Simulation summary

gaseous Hf(MeCp)(NMe2) (name: (dimethylamido)(methylcyclopentadienyl)hafnium) was studied in binary-encounter-Bethe (BEB) theory on G0W0 levels//ωB97X-D3(BJ) (remark: not checked against measurements; a ground state's spin is unsure; spin-contaminated), where its maximum total EI cross section equals 30.7 Å² and its electron energy E_max at peak ionization cross section equals 66 eV.
Within PBEsol ΔSCF on r2SCAN+rVV10 geometries, a C atom (in C6H15O3Ti; bonded to 3 H and C; one of 4 alike) of the adsorbed product of the step O-Ti(OiPr)3* + H2O → O-Ti(OH)(OiPr)2* + iPrOH (earlier: Ti(OiPr)4 binds at O-H and loses OiPr as iPrOH) on hydroxylated monoclinic HfO2(-111), with 2.3 terminal OH and 2.3 bridging OH per nm² (coverage 0.76 per nm²) (remark: its lab check passed, but had no case like this; the product may have lower forms) is found to have a C 1s BE (vs. E_vac of the adsorbate-free surface, one-point calibration to experiment) of 289.74 eV.
Within r2SCAN on HSE06 geometries, Mn incorporated on the Si sublattice (MnSi) in zinc-blende Si₀.₅Ge₀.₅ (F4̄3m, #216) (an ordered alloy, charge 0, spin 3/2, about C3v symmetry, nucleus: Ge with 4 Si at 2.40 to 2.41 Å, 6.05 Å from the atom with the most spin, mean of 6 alike) (remark: may be spin-contaminated; sensitive to the k-mesh; the isotropic part lacks core polarization) is found to have an isotropic component of the germanium-73 hyperfine tensor of 0.83 MHz and a b(⁷³Ge) (hyperfine tensor with A∥ = a + 2b) of 0.44 MHz.
Within RPBE, diffusion of the pair of substitutional B and a vacancy on Si sites along the (110) twin boundary in MnP-type NiSi (remark: not checked against measurements) is found to have a defect segregation energy with respect to bulk NiSi (negative = bound) of -0.87 eV.